Calculated properties

compound  space group  theory  nearest neighbours (N–N) [Å]  nearest neighbours (C–O) [Å]
CON6  Pnma  r2SCAN+rVV10  1.12  1.21